Relaxed structures from a DFT study of N on Se's site next to a vacancy of Se in WSe2 (P63/mmc); 2H polytype, at the measured lattice

They can include metastable forms, forms that only their symmetry keeps from distorting, and reference structures, such as a clean host or a free molecule. Many lattices were held, and may come from another functional. Learned potentials proposed many of the starting structures, and made any amorphous part.

A supercell with the defect (1 N, 46 Se and 24 W atoms, charge -1), relaxed in r2SCAN:
71
Lattice="-9.846 5.6846 0 -9.846 -5.6846 0 3.282 0 12.96" pbc="T T T"
Se -9.842 -1.894 1.55
Se -8.197 -4.738 1.553
Se -13.12 -1.89 1.552
Se -6.556 -1.898 1.552
Se -3.273 -1.904 1.557
Se -4.916 0.944 1.55
Se -1.634 0.941 1.551
Se -14.754 0.952 1.556
Se -11.482 0.956 1.554
Se -8.206 0.951 1.551
Se -9.84 3.782 1.552
Se -6.557 3.79 1.552
W -9.838 -3.79 3.218
W -6.554 -3.791 3.222
W -4.913 -0.951 3.219
W -1.631 -0.951 3.221
W -14.758 -0.945 3.22
W -11.478 -0.944 3.22
W -8.197 -0.949 3.215
W -13.118 1.894 3.231
W -9.84 1.895 3.226
W -6.556 1.894 3.217
W -3.271 1.895 3.216
W -8.198 4.736 3.218
Se -8.199 -4.739 4.887
Se -13.12 -1.897 4.888
Se -9.838 -1.896 4.886
Se -6.557 -1.896 4.889
Se -3.275 -1.893 4.893
Se -14.764 0.946 4.894
Se -11.479 0.944 4.894
Se -8.197 0.942 4.881
Se -4.911 0.946 4.881
Se -1.633 0.947 4.887
Se -9.836 3.792 4.89
Se -6.555 3.791 4.883
Se -6.558 1.873 7.836
Se -9.823 1.867 7.947
Se -9.849 -3.787 8.115
Se -6.58 -3.786 8.11
Se -1.611 -0.96 8.089
Se -14.787 -0.944 8.086
Se -11.495 -0.92 8.085
Se -8.207 -0.926 8.07
Se -4.923 -0.939 8.098
Se -13.12 1.879 8.08
Se -3.288 1.879 8.107
Se -8.233 4.72 8.082
W -8.13 1.077 9.632
W -13.139 -1.884 9.748
W -9.863 -1.853 9.749
W -3.263 -1.91 9.744
W -11.4 1.028 9.691
W -5.058 1.009 9.711
W -9.854 3.636 9.695
W -6.592 3.644 9.675
W -8.215 -4.752 9.773
W -6.576 -1.874 9.758
W -14.776 0.947 9.762
W -1.637 0.927 9.77
N -6.636 1.891 10.655
Se -9.852 -3.769 11.427
Se -6.57 -3.783 11.427
Se -14.839 -1.016 11.386
Se -1.588 -1.034 11.397
Se -11.468 -0.855 11.391
Se -4.94 -0.89 11.397
Se -8.226 -0.77 11.36
Se -13.057 1.893 11.406
Se -3.352 1.886 11.397
Se -8.216 4.567 11.377

A supercell with the defect (1 N, 46 Se and 24 W atoms, charge -1), relaxed in HSE06:
71
Lattice="-9.846 5.6846 0 -9.846 -5.6846 0 3.282 0 12.96" pbc="T T T"
Se -8.194 -4.741 1.566
Se -13.117 -1.893 1.565
Se -9.838 -1.895 1.564
Se -6.554 -1.901 1.564
Se -3.27 -1.905 1.569
Se -14.752 0.949 1.569
Se -8.202 0.948 1.566
Se -4.914 0.943 1.565
Se -1.632 0.94 1.564
Se -11.479 0.953 1.567
Se -9.838 3.781 1.566
Se -6.555 3.787 1.564
W -9.836 -3.793 3.218
W -6.551 -3.793 3.222
W -8.193 -0.951 3.217
W -4.911 -0.953 3.219
W -1.629 -0.952 3.222
W -14.756 -0.948 3.22
W -11.476 -0.946 3.221
W -13.116 1.893 3.231
W -9.838 1.893 3.227
W -6.554 1.892 3.219
W -3.269 1.893 3.217
W -8.196 4.734 3.219
Se -8.196 -4.741 4.875
Se -13.117 -1.899 4.875
Se -9.835 -1.899 4.873
Se -6.554 -1.898 4.876
Se -3.272 -1.894 4.88
Se -14.761 0.944 4.881
Se -11.476 0.943 4.882
Se -8.195 0.94 4.872
Se -4.909 0.943 4.87
Se -1.63 0.946 4.875
Se -9.834 3.79 4.879
Se -6.553 3.789 4.872
Se -6.562 1.874 7.849
Se -9.821 1.868 7.969
Se -9.852 -3.785 8.124
Se -6.581 -3.784 8.119
Se -1.611 -0.959 8.099
Se -14.791 -0.943 8.096
Se -11.499 -0.915 8.095
Se -8.21 -0.922 8.082
Se -4.927 -0.934 8.109
Se -13.121 1.88 8.091
Se -3.293 1.88 8.118
Se -8.236 4.721 8.093
W -8.123 1.078 9.636
W -13.142 -1.882 9.745
W -9.87 -1.852 9.746
W -3.265 -1.906 9.741
W -11.406 1.028 9.693
W -5.062 1.012 9.71
W -9.857 3.645 9.696
W -6.596 3.645 9.673
W -8.215 -4.748 9.769
W -6.577 -1.874 9.756
W -14.78 0.949 9.759
W -1.639 0.927 9.767
N -6.64 1.896 10.645
Se -8.23 -0.779 11.345
Se -9.854 -3.768 11.41
Se -6.572 -3.781 11.412
Se -14.842 -1.013 11.371
Se -1.593 -1.03 11.384
Se -11.474 -0.857 11.378
Se -4.942 -0.889 11.383
Se -13.061 1.897 11.392
Se -3.354 1.888 11.381
Se -8.216 4.578 11.362

A supercell with the defect (1 N, 46 Se and 24 W atoms, charge -1), relaxed in PBEsol:
71
Lattice="-9.846 5.6846 0 -9.846 -5.6846 0 3.282 0 12.96" pbc="T T T"
Se -9.839 -1.894 1.548
Se -4.915 0.943 1.55
Se -1.632 0.941 1.549
Se -8.194 -4.74 1.551
Se -13.117 -1.891 1.55
Se -6.553 -1.9 1.55
Se -3.269 -1.904 1.557
Se -14.753 0.95 1.557
Se -8.202 0.95 1.553
Se -11.48 0.952 1.558
Se -9.838 3.782 1.554
Se -6.555 3.787 1.551
W -9.835 -3.791 3.219
W -6.551 -3.791 3.224
W -4.91 -0.952 3.221
W -1.628 -0.95 3.225
W -14.756 -0.947 3.223
W -11.476 -0.946 3.224
W -8.193 -0.95 3.219
W -13.116 1.894 3.235
W -9.837 1.894 3.231
W -6.553 1.893 3.222
W -3.268 1.895 3.218
W -8.195 4.735 3.222
Se -8.196 -4.739 4.892
Se -13.117 -1.9 4.894
Se -9.834 -1.897 4.891
Se -6.554 -1.896 4.894
Se -3.272 -1.892 4.899
Se -14.762 0.945 4.899
Se -11.476 0.942 4.902
Se -8.194 0.941 4.892
Se -4.908 0.945 4.888
Se -1.63 0.948 4.892
Se -9.834 3.792 4.898
Se -6.552 3.79 4.891
Se -6.56 1.872 7.829
Se -9.826 1.869 7.947
Se -9.854 -3.786 8.109
Se -6.584 -3.786 8.102
Se -1.614 -0.958 8.083
Se -14.791 -0.943 8.08
Se -11.499 -0.918 8.079
Se -8.209 -0.925 8.063
Se -4.924 -0.938 8.092
Se -13.123 1.878 8.073
Se -3.292 1.878 8.101
Se -8.238 4.722 8.076
W -8.13 1.073 9.629
W -13.14 -1.886 9.743
W -9.866 -1.853 9.745
W -3.265 -1.912 9.741
W -11.41 1.026 9.69
W -5.058 1.009 9.71
W -9.858 3.646 9.694
W -6.598 3.647 9.671
W -8.218 -4.75 9.769
W -6.579 -1.876 9.754
W -1.641 0.928 9.768
W -14.779 0.951 9.758
N -6.636 1.892 10.644
Se -9.855 -3.766 11.427
Se -6.572 -3.782 11.427
Se -14.842 -1.012 11.382
Se -1.592 -1.029 11.399
Se -11.475 -0.858 11.391
Se -4.938 -0.894 11.395
Se -8.229 -0.778 11.357
Se -13.063 1.891 11.407
Se -3.352 1.886 11.397
Se -8.216 4.583 11.373

A supercell with the defect (1 N, 46 Se and 24 W atoms, charge -1), relaxed in RPBE:
71
Lattice="-9.846 5.6846 0 -9.846 -5.6846 0 3.282 0 12.96" pbc="T T T"
Se -8.192 -4.74 1.525
Se -13.114 -1.891 1.524
Se -9.838 -1.894 1.523
Se -6.552 -1.9 1.524
Se -3.268 -1.905 1.526
Se -4.913 0.944 1.526
Se -1.63 0.941 1.524
Se -14.75 0.952 1.527
Se -11.477 0.956 1.52
Se -8.202 0.952 1.522
Se -9.837 3.782 1.525
Se -6.552 3.79 1.524
W -9.833 -3.791 3.215
W -6.549 -3.791 3.218
W -4.908 -0.953 3.215
W -1.628 -0.951 3.217
W -14.753 -0.945 3.216
W -11.474 -0.942 3.215
W -8.191 -0.949 3.211
W -13.113 1.894 3.225
W -9.837 1.895 3.221
W -6.553 1.894 3.214
W -3.266 1.896 3.213
W -8.194 4.736 3.215
Se -8.195 -4.739 4.908
Se -13.115 -1.897 4.908
Se -9.834 -1.895 4.905
Se -6.553 -1.896 4.909
Se -3.272 -1.894 4.913
Se -14.759 0.946 4.913
Se -11.476 0.945 4.913
Se -8.194 0.942 4.902
Se -4.908 0.946 4.901
Se -1.629 0.947 4.908
Se -9.834 3.792 4.91
Se -6.55 3.792 4.904
Se -6.562 1.873 7.828
Se -9.828 1.869 7.924
Se -9.853 -3.787 8.094
Se -6.585 -3.787 8.092
Se -1.619 -0.958 8.07
Se -14.791 -0.944 8.069
Se -11.5 -0.922 8.067
Se -8.211 -0.926 8.052
Se -4.928 -0.94 8.08
Se -13.123 1.878 8.061
Se -3.293 1.878 8.089
Se -8.237 4.721 8.064
W -8.143 1.073 9.638
W -3.269 -1.912 9.749
W -11.401 1.026 9.695
W -5.059 1.006 9.72
W -9.86 3.64 9.697
W -6.598 3.649 9.684
W -8.22 -4.754 9.778
W -13.141 -1.886 9.753
W -9.865 -1.855 9.753
W -6.582 -1.876 9.763
W -14.778 0.949 9.767
W -1.642 0.928 9.775
N -6.643 1.89 10.683
Se -14.843 -1.011 11.413
Se -1.591 -1.034 11.424
Se -11.471 -0.856 11.418
Se -4.943 -0.894 11.425
Se -8.234 -0.77 11.389
Se -13.055 1.89 11.433
Se -3.353 1.884 11.425
Se -8.223 4.571 11.404
Se -9.855 -3.768 11.454
Se -6.574 -3.783 11.454
